First-principles data

Q: What does r2SCAN meta-GGA give for an O atom (bonded to 3 In and 1 Zn; 3.83 Å from the defect) at an O vacancy holding one H (charge -1; as H on metal; the missing O was bonded to 1 In and 2 Zn; nearest metals Zn at 1.8 Å, Zn at 2.0 Å, In at 2.1 Å, In at 3.3 Å and Ga at 3.4 Å) in amorphous indium gallium zinc oxide with an atomic ratio of In:Ga:Zn = 3:1:2 (remark: such values missed their lab check; a learned potential made the glass; it may ionize in a larger cell; metals trap two of the electrons, and in HSE06 such forms are almost never as stable as charge +1)?
A: The ¹⁷O quadrupole coupling constant (C_Q) is -2.61 MHz and the η (EFG) is 0.55.

Q: What does HSE06 on r2SCAN geometries give for an O atom (bonded to 1 In and 2 Ga; 3.86 Å from the defect) at interstitial H (charge +1; as a hydroxyl; nearest metals Ga at 2.4 Å, Ga at 2.4 Å, Ga at 2.8 Å, Zn at 3.0 Å and Ga at 3.1 Å) in amorphous In-Ga-Zn oxide (In:Ga:Zn = 1:4:1) (remark: such values missed their lab check; a learned potential made the glass)?
A: The ¹⁷O quadrupole coupling constant (C_Q) is 3.71 MHz.

Task: estimate the HSE06 on r2SCAN geometries result for an O atom (neighbours In at 2.12 Å (which has 5 O), In at 2.14 Å (5 O), Zn at 2.15 Å (4 O), In at 2.19 Å (5 O); 2.6 Å from the defect) at an O vacancy with one H 3.6 Å away (charge -1; as H on metal; the missing O was bonded to 1 In and 3 Zn; the metals nearest to the vacant site are In at 2.0 Å, Zn at 2.1 Å, In at 2.4 Å, In at 2.6 Å and Zn at 3.1 Å) in amorphous In-Zn oxide (In:Zn = 1:1) (remark: such values missed their lab check; a learned potential made the glass; it may ionize in a larger cell; metals trap two of the electrons, and in HSE06 such forms are almost never as stable as charge +1).
Answer: ¹⁷O quadrupole coupling constant (C_Q) 3.09 MHz and η (EFG) 0.85

Task: estimate the HSE06 on r2SCAN geometries result for an O atom (bonded to 2 In and 2 Zn; 2.85 Å from the defect) at interstitial H (charge +1; as a hydroxyl; nearest metals Zn at 2.4 Å, Zn at 2.5 Å, In at 2.7 Å, In at 2.7 Å and Zn at 3.0 Å) in amorphous In-Zn-O with In:Zn = 1:2 (remark: such values missed their lab check; a learned potential made the glass).
Answer: ¹⁷O quadrupole coupling constant (C_Q) 2.72 MHz

Task: estimate the r2SCAN meta-GGA result for an O atom (bonded to 3 In and 1 Zn; to 4 In and 1 Zn without the defect; 3.62 Å from the defect) at an O vacancy holding one H (charge -1; as H on metal; the missing O was bonded to 4 In; nearest metals In at 1.9 Å, In at 2.0 Å, In at 2.3 Å, In at 2.9 Å and Zn at 3.7 Å) in amorphous In-Zn-O with In:Zn = 5:1 (remark: such values missed their lab check; a learned potential made the glass; it may ionize in a larger cell; metals trap two of the electrons, and in HSE06 such forms are almost never as stable as charge +1).
Answer: ¹⁷O quadrupole coupling constant (C_Q) -1.40 MHz and η (EFG) 0.45

Q: What does HSE06 on r2SCAN geometries give for an O atom (bonded to 2 Ga and 2 Zn; to 2 Ga and 1 Zn without the defect; 3.01 Å from the defect) at an O vacancy (charge 0; the missing O was bonded to 2 Ga and 1 Zn; nearest metals Ga at 1.6 Å, Zn at 1.8 Å, Ga at 2.3 Å, Ga at 2.5 Å and Zn at 3.4 Å) in amorphous Ga-Zn-O with Ga:Zn = 2:1 (remark: such values missed their lab check; a learned potential made the glass)?
A: The ¹⁷O quadrupole coupling constant (C_Q) is -2.71 MHz.

Q: What does r2SCAN meta-GGA give for an O atom (bonded to 3 Ga; 2.48 Å from the defect) at an O vacancy holding one H (charge -1; as H on metal; the missing O was bonded to 2 In and 2 Ga; nearest metals In at 1.6 Å, In at 2.1 Å, Ga at 2.2 Å, Ga at 2.3 Å and Zn at 3.4 Å) in amorphous indium gallium zinc oxide with an atomic ratio of In:Ga:Zn = 2:3:1 (remark: such values missed their lab check; a learned potential made the glass; metals trap two of the electrons, and in HSE06 such forms are almost never as stable as charge +1)?
A: The ¹⁷O quadrupole coupling constant (C_Q) is 4.62 MHz and the η (EFG) is 0.73.

Task: estimate the LAK on r2SCAN geometries result for an O atom (bonded to 1 In, 1 Ga and 2 Zn; 3.55 Å from the defect) at interstitial H (charge +1; as a hydroxyl; nearest metals Zn at 2.2 Å, Zn at 2.4 Å, Ga at 2.4 Å, In at 2.7 Å and Zn at 2.8 Å) in amorphous indium gallium zinc oxide with an atomic ratio of In:Ga:Zn = 1:3:6 (remark: such values missed their lab check; a learned potential made the glass; the sign means little, as η is near 1).
Answer: ¹⁷O quadrupole coupling constant (C_Q) 4.03 MHz

Q: What does HSE06 on r2SCAN geometries give for an O atom (bonded to 4 Zn; 3.76 Å from the defect) at interstitial H (charge -1; as H on metal; nearest metals Zn at 1.7 Å, Ga at 1.7 Å, Zn at 2.7 Å, Zn at 3.0 Å and Zn at 3.1 Å) in amorphous Ga-Zn-O with Ga:Zn = 1:2 (remark: such values missed their lab check; a learned potential made the glass; usually not the lowest form at this charge; the sign means little, as η is near 1)?
A: The ¹⁷O quadrupole coupling constant (C_Q) is 1.38 MHz.

Q: What does LAK on r2SCAN geometries give for an O atom (bonded to 2 In and 1 Ga; 3.05 Å from the defect) at an O vacancy (charge 0; the missing O was bonded to 1 In and 2 Ga; nearest metals Ga at 1.5 Å, In at 1.6 Å, Ga at 2.6 Å, Ga at 3.3 Å and In at 3.4 Å) in amorphous In-Ga-O with In:Ga = 1:1 (remark: such values missed their lab check; a learned potential made the glass)?
A: The ¹⁷O quadrupole coupling constant (C_Q) is 4.62 MHz.

Q: What does r2SCAN meta-GGA give for an O atom (bonded to 1 In and 2 Ga; 3.52 Å from the defect) at interstitial H (charge +1; as a hydroxyl; nearest metals Ga at 2.4 Å, Ga at 2.4 Å, Zn at 2.6 Å, Zn at 2.7 Å and In at 2.8 Å) in amorphous In-Ga-Zn oxide (In:Ga:Zn = 1:2:1) (remark: such values missed their lab check; a learned potential made the glass)?
A: The ¹⁷O quadrupole coupling constant (C_Q) is 5.42 MHz and the η (EFG) is 0.53.

Task: estimate the HSE06 on r2SCAN geometries result for an O atom (bonded to 4 Zn; 2.67 Å from the defect) at interstitial H (charge -1; as H on metal; nearest metals Ga at 1.5 Å, Zn at 2.1 Å, Ga at 2.7 Å, Zn at 2.9 Å and Ga at 3.1 Å) in amorphous Ga-Zn-O with Ga:Zn = 1:1 (remark: such values missed their lab check; a learned potential made the glass; usually not the lowest form at this charge; includes a lasting rearrangement of the glass).
Answer: ¹⁷O quadrupole coupling constant (C_Q) 3.41 MHz

Q: What does LAK on r2SCAN geometries give for an O atom (bonded to 1 In and 2 Ga; 3.24 Å from the defect) at an O vacancy (charge 0; the missing O was bonded to 1 In and 2 Ga; nearest metals In at 1.8 Å, Ga at 1.8 Å, Ga at 2.7 Å, Ga at 3.0 Å and In at 3.6 Å) in amorphous In-Ga oxide (In:Ga = 2:1) (remark: such values missed their lab check; a learned potential made the glass; the structure isn't a minimum in HSE06; it may ionize in a larger cell)?
A: The ¹⁷O quadrupole coupling constant (C_Q) is 5.23 MHz.

Task: estimate the HSE06 on r2SCAN geometries result for an O atom (bonded to 2 In, 1 Ga and 1 Zn; 3.73 Å from the defect) at interstitial H (charge -1; as a hydroxyl; nearest metals Zn at 2.6 Å, Zn at 2.7 Å, In at 2.7 Å, Ga at 3.0 Å and Zn at 3.2 Å) in amorphous indium gallium zinc oxide with an atomic ratio of In:Ga:Zn = 2:1:2 (remark: such values missed their lab check; a learned potential made the glass; it may ionize in a larger cell; metals trap two of the electrons, and in HSE06 such forms are almost never as stable as charge +1; includes a lasting rearrangement of the glass).
Answer: ¹⁷O quadrupole coupling constant (C_Q) -1.99 MHz

Q: What does LAK on r2SCAN geometries give for an O atom (bonded to 2 Ga and 1 Zn; 3.63 Å from the defect) at an O vacancy (charge +2; the missing O was bonded to 1 Ga and 3 Zn; nearest metals Zn at 2.2 Å, Ga at 2.2 Å, Zn at 2.2 Å, Zn at 2.6 Å and Ga at 3.2 Å) in amorphous In-Ga-Zn oxide (In:Ga:Zn = 2:1:3) (remark: such values missed their lab check; a learned potential made the glass; includes a lasting rearrangement of the glass)?
A: The ¹⁷O quadrupole coupling constant (C_Q) is 4.45 MHz.

Q: What does HSE06 on r2SCAN geometries give for an O atom (bonded to 4 In; 2.71 Å from the defect) at an O vacancy (charge +2; the missing O was bonded to 3 In; nearest metals In at 2.4 Å, In at 2.5 Å, Zn at 2.8 Å, In at 3.2 Å and In at 3.4 Å) in amorphous In-Zn-O with In:Zn = 2:1 (remark: such values missed their lab check; a learned potential made the glass)?
A: The ¹⁷O quadrupole coupling constant (C_Q) is 2.00 MHz.